Simulation summary

r2SCAN gives the V_Ta–He complex in tantalum carbide [Fm-3m, cubic] (helium with 6 C in its first coordination shell) a closest He-C contact of 2.30 angstrom and a He offset from the closest perfect-lattice Ta position (a vacancy) of 0.00 angstrom.